Computed values

When a single Os adatom on the Ag(111) surface is calculated with DFT-PBEsol (remark: the same calculation in r2SCAN+rVV10 missed its lab check on metal adatoms), the adsorption energy referenced to the isolated gas-phase atom (negative if bound) is -3.294 eV.
We ran harmonic transition-state theory on RPBE//rev-vdW-DF2 on the reaction SiHCl3* → SiCl3* + H* on Si-terminated NiSi2(111) precovered with 15.6 Si per nm² (1.15 nm² cell) (remark: may be too fast, as any rise to the separated fragments isn't counted; the reactant is unbound in this method, so this means little) and found that its lg(k_fwd/s⁻¹) at 200 °C is 2.7, its lg(k_fwd/s⁻¹) at 300 °C is 4.3 and its lg(k_fwd/s⁻¹) at 400 °C is 5.5.
When an O atom (in C2H5O; bonded to C, and to 3 Ta of the surface) of reacted EtOH (split into C2H5O (on Ta) and H (on Ta)) on bare θ-TaN(0001), ending in Ta (coverage 1.12 per nm²) is calculated with PBEsol ΔSCF on r²SCAN+rVV10 geometries (remark: its lab check passed, but had no case like this; the surface is metastable, as it has a lower form; other products may be lower), the binding energy of the O 1s photoemission line (zero at the Fermi level, calibrated using one measured line) is 532.74 eV.
We ran r²SCAN+rVV10 on the reaction NH3(g) → NH2* + H* (dissociative adsorption; NH2 goes to the In atom and H to the N atom) at two bonded surface atoms (bare In and bare N) on adsorbate-free InN(11-20) (1.40 nm² cell) and found that its N-In bond length of the newly formed bond in the product is 2.07 Å and its H-N bond length of the newly formed bond in the product is 1.02 Å.
When the (N_i–Ti_Hf) defect complex in m-HfO2 (charge +2, spin 1/2, about C1 symmetry, nucleus: O with 1 N at 1.35 Å, 1 Ti at 2.18 Å and 2 Hf at 2.30 to 2.43 Å, 1.35 Å from the atom with the most spin) is calculated with DFT-HSE06, the principal component of A(¹⁷O) with the smallest absolute value is 7.91 MHz, the intermediate-magnitude principal value of the ¹⁷O hyperfine tensor is 10.4 MHz, the principal component of A(¹⁷O) with the largest absolute value is -68.0 MHz and the A_iso^core(¹⁷O) is 19.0 MHz.
When the gas-phase abstraction SiH(N(CH3)2)3 + OH → SiH(N(CH2)(CH3))(N(CH3)2)2 + H2O is calculated with ωB97X-D3(BJ), the internuclear separation of the reacting C–H bond in the first reactant is 1.10 Å, the Mayer bond order of the reacting C-H bond in the first reactant is 0.95 and the Hirshfeld (stockholder) charge on the carbon atom at the site of reaction in the first reactant is -0.06 e.
We ran r²SCAN ΔSCF on r²SCAN+rVV10 geometries on an O atom (bonded to C and Si, and to Al of the surface) of intact adsorbed SiPh(OMe)3 on amorphous Al2O3 with 7.2 OH per nm² (coverage 0.45 per nm²) (remark: its lab check passed, but had no case like this; one small patch, and a learned potential made the glass; the surface is metastable, as it has a lower form) and found that its O 1s binding energy (referenced to the vacuum level of the adsorbate-free surface, calibrated to one measured line) is 538.75 eV, its O 1s binding energy shift relative to the substrate peak is 2.72 eV, its initial-state component of the O 1s binding energy shift with respect to the substrate line is 2.40 eV and its O 1s final-state shift vs. the substrate line is 0.32 eV.
We ran PBEsol on HSE06 geometries on a Si vacancy (charge +2; 3.8 Å into the 4H-SiC from the interface at the C face (000-1) of 4H-SiC; nearest its centre are C at 0.5 Å, C at 1.6 Å and C at 1.6 Å) in a stack of SiO2 on polar 4H-SiC surfaces (remark: atoms' shifts narrowly missed their lab check; one small model of the interface; atoms move off their sites) and found that its defect-induced initial-state ΔE_B(C 1s) for one atom at a distance of 0.5 Å from the defect center is 4.32 eV, its defect-induced chemical shift of the carbon 1s binding energy (initial state, one atom, lower-valued of 2 environments at 1.6 Å from the defect centre) is 1.87 eV, its defect-induced ΔE_B(C 1s) (initial state, one atom 1.6 Å from the defect center, higher of 2 distinct values there) is 1.93 eV, its defect-induced initial-state ΔE_B(C 1s) for one atom at a distance of 1.7 Å from the defect center is 1.75 eV, its defect-induced initial-state Si 2p binding-energy shift averaged over 3 atoms 3.0 Å from the defect center (lower-valued of 2 site types at that distance) is 0.85 eV and its defect-induced Si 2p BE shift without final-state effects (mean of 3 atoms 3.0 Å from the defect center, higher signed value of the 2 site types there) is 0.90 eV.
When [Hf(OH)6]²⁻ + C2H6O2 ⇌ [Hf(C2H5O2)(OH)5]²⁻ + H2O in water (ligand, in any protonation state: ethylene glycol) is calculated with LC-ωPBE-D3(BJ)/SMD//B3LYP-D4 with no outer waters (remark: not checked against measurements, and ωB97M-V/SMD's mean absolute error on binding constants is 9.3 log units), the common logarithm of the reaction equilibrium constant at 25 °C is 0.8.
We ran DFT-r2SCAN on vacancy-mediated Ge diffusion in WC (space group P-6m2) (on C's site, paired with a vacancy of C) (remark: not checked against measurements; activation energies built on it missed their lab check) and found that its migration barrier within the (001) plane is 3.89 eV, its upper-bound activation energy for migration in three dimensions is 6.01 eV and its highest saddle-point energy for solute jumps, relative to the most stable solute–vacancy pair is 3.22 eV.
When the gas-phase dissociative ionization e⁻ + Ti(iPr)Cl3 → Ti(iPr)Cl2 + Cl⁺ + 2 e⁻ is calculated with CCSD(T)//ωB97X-D3(BJ) (remark: not checked against measurements; some of this molecule's thresholds have a large triples correction), the minimum energy thermochemically required for the reaction at 0 K is 17.33 eV.
We ran PBE0-D3(BJ)//ωB97X-D3(BJ) on gaseous Hf(SH) (name: (sulfanyl)hafnium) (remark: not checked against measurements; the neutral has a lower form; this method's vertical and adiabatic electronic energies are in an impossible order, so at least one is poor) and found that its adiabatic EA (anion rearranges during geometry optimization) is 2.71 eV.